Simulation summary

With PBE+D3(BJ), we obtain for ScB5N6 in P-62m, no. 189 (remark: doubtful) a directionally averaged hole effective mass (harmonic mean) of 2.549 m_e.

Calculations on 2H-gallium(III) arsenide (uniaxially strained by +1.5% along [0001]) with PW91 (remark: doubtful: the gap is so narrow that the bands may be crossed or inverted) yield a theoretical Eg of 0.04 eV. Experiment gives unstrained GaAs (F-43m) a band gap of 1.42 eV (300 K, bulk).